First-principles data

With ωB97X-D3(BJ), we obtain for gaseous InF3(NCMe)⁺ (doublet, cation of: (acetonitrile)trifluoroindium) a most positive spin population of an individual fluorine atom from Hirshfeld analysis of 0.51 and a Hirshfeld spin population on the acetonitrile ligand of 0.00.
With ωB97X-D3(BJ), we obtain for gaseous SiF3(O2CH)⁻ (doublet, anion of: trifluoro(formato)silane) a most positive spin population of an individual fluorine atom from Hirshfeld analysis of 0.01 and a Hirshfeld spin population on the formato ligand of 0.95.